Calculated properties

WC predicts that the point defect Vac_Al[0] in ordered ZrPdAgIn0.5Al0.5 (P-4m2) (pure-element reservoirs, 32-atom supercell) (remark: doubtful: it includes the strain energy of another functional's geometry) has a defect formation energy of 3.13 eV.
r²SCAN gives LuPdSn (P31m) a near-Fermi-level density of states (DOS, window half-width ≈ 0.4 eV) of 0.377 states/eV per atom.
HSE gives ordered Ga0.5Al0.5P0.25Sb0.75(010) surface (Cm) (film 8.4 angstroms in thickness) an electron affinity (EA) of 3.89 eV.
HSE gives the point defect Ti_Si in TaSi2 (P3212) (1 in every 18 substituted) a near-Fermi-level density of states (DOS, window half-width ≈ 0.4 eV) of 0.254 states/eV per atom.